First-principles data

Q: What does linear response in r2SCAN give for Ti2Ga3Al in Cmmm?
A: The electron-phonon interaction constant λ is 0.23.